Simulation summary

HSE06 on r2SCAN geometries run on amorphous Ga-Zn oxide (Ga:Zn = 1:5), O atom (bonded to 4 Zn; 3.81 Å from the defect) at an O vacancy with one H 2.3 Å away (charge -1; as H on metal; the missing O was bonded to 2 Ga and 1 Zn; the metals nearest to the vacant site are Ga at 1.6 Å, Ga at 1.8 Å, Zn at 2.5 Å, Zn at 2.9 Å and Zn at 3.3 Å) (remark: such values missed their lab check; a learned potential made the glass; metals trap two of the electrons, and in HSE06 such forms are almost never as stable as charge +1) finished: ¹⁷O quadrupolar coupling constant C_Q = -1.67 MHz
DFT-r2SCAN run on amorphous In-Ga oxide (In:Ga = 1:2), O atom (bonded to 1 In and 3 Ga at 1.85 to 2.46 Å), defect-free, quenched sample 5 (remark: such values missed their lab check; a learned potential made the glass; the sign means little, as η is near 1) finished: ¹⁷O quadrupolar coupling constant C_Q = -4.19 MHz, asymmetry ηQ of the quadrupole coupling tensor = 0.91
DFT-r2SCAN run on amorphous In-Ga oxide (In:Ga = 3:1), O atom (bonded to 3 In and 1 Ga at 1.98 to 2.48 Å), defect-free, quenched sample 7 (remark: such values missed their lab check; a learned potential made the glass) finished: ¹⁷O quadrupolar coupling constant C_Q = -4.21 MHz, asymmetry ηQ of the quadrupole coupling tensor = 0.54
DFT-r2SCAN run on Ga₂O₃ (amorphous), O atom (bonded to 3 Ga; 3.99 Å from the defect) at interstitial H (charge +1; as a hydroxyl; nearest metals Ga at 2.4 Å, Ga at 2.5 Å, Ga at 2.7 Å, Ga at 3.0 Å and Ga at 3.5 Å) (remark: such values missed their lab check; a learned potential made the glass; includes a lasting rearrangement of the glass) finished: ¹⁷O quadrupolar coupling constant C_Q = 5.52 MHz, asymmetry ηQ of the quadrupole coupling tensor = 0.21
DFT-r2SCAN run on amorphous In-Ga oxide (In:Ga = 1:5), O atom (bonded to 1 In and 2 Ga; 3.90 Å from the defect) at an O vacancy with two H 4.0 and 5.8 Å away (charge +2; as one H on metal and a hydroxyl; the missing O was bonded to 3 Ga; the metals nearest to the vacant site are Ga at 2.1 Å, Ga at 2.2 Å, Ga at 2.6 Å, Ga at 2.8 Å and Ga at 3.0 Å) (remark: such values missed their lab check; a learned potential made the glass; includes a lasting rearrangement of the glass) finished: ¹⁷O quadrupolar coupling constant C_Q = 6.30 MHz, asymmetry ηQ of the quadrupole coupling tensor = 0.29
DFT-r2SCAN run on non-crystalline In-Zn oxide of metal composition In:Zn = 2:1, O atom (bonded to 2 In and 1 Zn at 2.01 to 2.10 Å), defect-free, quenched sample 4 (remark: such values missed their lab check; a learned potential made the glass) finished: ¹⁷O quadrupolar coupling constant C_Q = 5.16 MHz, asymmetry ηQ of the quadrupole coupling tensor = 0.20
HSE06 on r2SCAN geometries run on non-crystalline Ga-Zn oxide of metal composition Ga:Zn = 2:1, O atom (bonded to 2 Ga and 1 Zn; 3.40 Å from the defect) at interstitial H (charge -1; as a hydroxyl; nearest metals Ga at 2.5 Å, Zn at 2.5 Å, Zn at 2.5 Å, Zn at 2.6 Å and Ga at 2.7 Å) (remark: such values missed their lab check; a learned potential made the glass; metals trap two of the electrons; includes a lasting rearrangement of the glass) finished: ¹⁷O quadrupolar coupling constant C_Q = 5.50 MHz
DFT-r2SCAN run on amorphous 2:1:3 indium-gallium-zinc oxide, O atom (bonded to 2 In, 1 Ga and 1 Zn; 3.38 Å from the defect) at an O vacancy holding one H (charge +1; as H on metal; the missing O was bonded to 1 In and 2 Zn; nearest metals Zn at 1.8 Å, In at 2.0 Å, Zn at 2.6 Å, Zn at 3.4 Å and Zn at 3.4 Å) (remark: such values missed their lab check; a learned potential made the glass; the sign means little, as η is near 1) finished: ¹⁷O quadrupolar coupling constant C_Q = -1.93 MHz, asymmetry ηQ of the quadrupole coupling tensor = 0.92
DFT-r2SCAN run on amorphous 3:2:1 indium-gallium-zinc oxide, O atom (bonded to 1 Ga and 2 Zn; 3.32 Å from the defect) at an O vacancy (charge 0; the missing O was bonded to 2 In, 1 Ga and 1 Zn; nearest metals Ga at 1.5 Å, In at 2.1 Å, In at 2.6 Å, Zn at 2.9 Å and Zn at 3.0 Å) (remark: such values missed their lab check; a learned potential made the glass) finished: ¹⁷O quadrupolar coupling constant C_Q = 5.02 MHz, asymmetry ηQ of the quadrupole coupling tensor = 0.43
DFT-r2SCAN run on amorphous In-Ga oxide (In:Ga = 2:1), O atom (bonded to 3 In and 1 Ga; 3.82 Å from the defect) at an O vacancy (charge 0; the missing O was bonded to 3 In; nearest metals In at 1.7 Å, In at 2.0 Å, In at 2.2 Å, In at 3.2 Å and In at 3.3 Å) (remark: such values missed their lab check; a learned potential made the glass) finished: ¹⁷O quadrupolar coupling constant C_Q = 1.90 MHz, asymmetry ηQ of the quadrupole coupling tensor = 0.75
DFT-r2SCAN run on amorphous 2:3:1 indium-gallium-zinc oxide, O atom (bonded to 2 In and 2 Ga; 3.55 Å from the defect) at an O vacancy (charge +2; the missing O was bonded to 1 In, 2 Ga and 1 Zn; nearest metals In at 2.0 Å, Ga at 2.0 Å, Zn at 2.2 Å, Ga at 2.4 Å and Ga at 3.4 Å) (remark: such values missed their lab check; a learned potential made the glass; includes a lasting rearrangement of the glass) finished: ¹⁷O quadrupolar coupling constant C_Q = 2.01 MHz, asymmetry ηQ of the quadrupole coupling tensor = 0.80
DFT-r2SCAN run on non-crystalline In-Zn oxide of metal composition In:Zn = 1:2, O atom (bonded to 1 In and 2 Zn; 3.80 Å from the defect) at interstitial H (charge +1; as a hydroxyl; nearest metals Zn at 2.3 Å, Zn at 2.5 Å, Zn at 2.5 Å, In at 2.6 Å and Zn at 2.7 Å) (remark: such values missed their lab check; a learned potential made the glass) finished: ¹⁷O quadrupolar coupling constant C_Q = 4.32 MHz, asymmetry ηQ of the quadrupole coupling tensor = 0.42
DFT-r2SCAN run on non-crystalline Ga-Zn oxide of metal composition Ga:Zn = 5:1, O atom (neighbours Ga at 1.81 Å (which has 4 O), Ga at 1.90 Å (3 O), Zn at 1.96 Å (4 O); 3.1 Å from the defect) at an O vacancy (charge 0; the missing O was bonded to 3 Ga; nearest metals Ga at 1.5 Å, Ga at 1.5 Å, Ga at 2.4 Å, Ga at 2.9 Å and Ga at 3.3 Å) (remark: such values missed their lab check; a learned potential made the glass) finished: ¹⁷O quadrupolar coupling constant C_Q = 5.43 MHz, asymmetry ηQ of the quadrupole coupling tensor = 0.38
LAK on r2SCAN geometries run on amorphous 1:4:1 indium-gallium-zinc oxide, O atom (bonded to 3 Ga; 3.15 Å from the defect) at an O vacancy (charge +2; the missing O was bonded to 2 In and 1 Ga; nearest metals In at 2.3 Å, Ga at 2.7 Å, In at 2.8 Å, Ga at 3.1 Å and Ga at 3.3 Å) (remark: such values missed their lab check; a learned potential made the glass) finished: ¹⁷O quadrupolar coupling constant C_Q = 5.78 MHz
DFT-r2SCAN run on In₂O₃ (amorphous), O atom (bonded to 3 In at 2.04 to 2.11 Å) (the lower in coupling of 2 such), defect-free, quenched sample 7 (remark: such values missed their lab check; a learned potential made the glass) finished: ¹⁷O quadrupolar coupling constant C_Q = 5.03 MHz, asymmetry ηQ of the quadrupole coupling tensor = 0.29
HSE06 on r2SCAN geometries run on amorphous 3:1:1 indium-gallium-zinc oxide, O atom (bonded to 4 In; 3.89 Å from the defect) at an O vacancy (charge +2; the missing O was bonded to 3 In; nearest metals In at 2.2 Å, In at 2.5 Å, In at 3.1 Å, Ga at 3.5 Å and In at 3.5 Å) (remark: such values missed their lab check; a learned potential made the glass) finished: ¹⁷O quadrupolar coupling constant C_Q = -2.60 MHz
HSE06 on r2SCAN geometries run on amorphous 1:3:6 indium-gallium-zinc oxide, O atom (bonded to 1 In, 1 Ga and 2 Zn; 3.47 Å from the defect) (the higher in coupling of 2 such) at an O vacancy with one H 3.6 Å away (charge -1; as H on metal; the missing O was bonded to 4 Zn; the metals nearest to the vacant site are Zn at 1.6 Å, In at 1.6 Å, Zn at 1.9 Å, Zn at 3.3 Å and Zn at 3.5 Å) (remark: such values missed their lab check; a learned potential made the glass; metals trap two of the electrons, and in HSE06 such forms are almost never as stable as charge +1; the sign means little, as η is near 1) finished: ¹⁷O quadrupolar coupling constant C_Q = 3.16 MHz
LAK on r2SCAN geometries run on non-crystalline In-Zn oxide of metal composition In:Zn = 1:5, O atom (bonded to 1 In and 3 Zn; 3.44 Å from the defect) at interstitial H (charge -1; as a hydroxyl; nearest metals Zn at 2.4 Å, Zn at 2.4 Å, Zn at 2.7 Å, Zn at 2.7 Å and Zn at 3.0 Å) (remark: such values missed their lab check; a learned potential made the glass; it may ionize in a larger cell; metals trap two of the electrons, and in HSE06 such forms are almost never as stable as charge +1; includes a lasting rearrangement of the glass) finished: ¹⁷O quadrupolar coupling constant C_Q = 2.44 MHz
DFT-r2SCAN run on amorphous 10:1:1 indium-gallium-zinc oxide, O atom (bonded to 3 In at 2.05 to 2.11 Å), defect-free, quenched sample 5 (remark: such values missed their lab check; a learned potential made the glass) finished: ¹⁷O quadrupolar coupling constant C_Q = 4.64 MHz, asymmetry ηQ of the quadrupole coupling tensor = 0.08
HSE06 on r2SCAN geometries run on amorphous 2:1:1 indium-gallium-zinc oxide, O atom (bonded to 2 In, 1 Ga and 1 Zn at 1.95 to 2.30 Å) (the lower in coupling of 2 such), defect-free, quenched sample 8 (remark: such values missed their lab check; a learned potential made the glass; the sign means little, as η is near 1) finished: ¹⁷O quadrupolar coupling constant C_Q = -2.07 MHz
DFT-r2SCAN run on amorphous 5:1:6 indium-gallium-zinc oxide, O atom (bonded to 2 In and 1 Zn; 3.18 Å from the defect) at interstitial H (charge -1; as H on metal; nearest metals Zn at 1.6 Å, Zn at 1.7 Å, In at 3.1 Å, In at 3.4 Å and Zn at 3.4 Å) (remark: such values missed their lab check; a learned potential made the glass; usually not the lowest form at this charge; includes a lasting rearrangement of the glass) finished: ¹⁷O quadrupolar coupling constant C_Q = 4.33 MHz, asymmetry ηQ of the quadrupole coupling tensor = 0.63
LAK on r2SCAN geometries run on amorphous 1:2:1 indium-gallium-zinc oxide, O atom (bonded to 1 Ga and 2 Zn; 3.48 Å from the defect) at interstitial H (charge -1; as H on metal; nearest metals Zn at 1.6 Å, Ga at 1.8 Å, Ga at 2.6 Å, Ga at 3.2 Å and In at 3.2 Å) (remark: such values missed their lab check; a learned potential made the glass; usually not the lowest form at this charge; includes a lasting rearrangement of the glass) finished: ¹⁷O quadrupolar coupling constant C_Q = 4.07 MHz
DFT-r2SCAN run on non-crystalline In-Zn oxide of metal composition In:Zn = 1:3, O atom (bonded to 1 In and 2 Zn at 1.88 to 2.10 Å), defect-free, quenched sample 6 (remark: such values missed their lab check; a learned potential made the glass) finished: ¹⁷O quadrupolar coupling constant C_Q = 2.87 MHz, asymmetry ηQ of the quadrupole coupling tensor = 0.23
HSE06 on r2SCAN geometries run on amorphous In-Ga-Zn oxide (In:Ga:Zn = 1:3:2), O atom (bonded to 2 In and 1 Ga; 2.73 Å from the defect) at an O vacancy (charge 0; the missing O was bonded to 2 In and 1 Ga; nearest metals In at 1.3 Å, In at 1.8 Å, Ga at 2.9 Å, Zn at 3.3 Å and Zn at 3.5 Å) (remark: such values missed their lab check; a learned potential made the glass) finished: ¹⁷O quadrupolar coupling constant C_Q = 2.91 MHz
HSE06 on r2SCAN geometries run on amorphous 5:1:3 indium-gallium-zinc oxide, O atom (bonded to 4 In and 1 Zn at 2.17 to 2.51 Å), defect-free, quenched sample 5 (remark: such values missed their lab check; a learned potential made the glass; the sign means little, as η is near 1) finished: ¹⁷O quadrupolar coupling constant C_Q = -1.65 MHz
DFT-r2SCAN run on non-crystalline Ga-Zn oxide of metal composition Ga:Zn = 1:2, O atom (bonded to 3 Zn at 1.86 to 1.91 Å), defect-free, quenched sample 6 (remark: such values missed their lab check; a learned potential made the glass) finished: ¹⁷O quadrupolar coupling constant C_Q = 4.05 MHz, asymmetry ηQ of the quadrupole coupling tensor = 0.16
HSE06 on r2SCAN geometries run on low-density amorphous InGaZnO₄ (5.24 g/cm³), O atom (bonded to 3 In and 1 Ga; 3.41 Å from the defect) at an O vacancy with one H 3.9 Å away (charge -1; as H on metal; the missing O was bonded to 2 In and 1 Ga; the metals nearest to the vacant site are In at 1.6 Å, In at 2.0 Å, In at 2.9 Å, In at 3.5 Å and Ga at 3.5 Å) (remark: such values missed their lab check; a learned potential made the glass; metals trap two of the electrons, and in HSE06 such forms are almost never as stable as charge +1) finished: ¹⁷O quadrupolar coupling constant C_Q = -3.39 MHz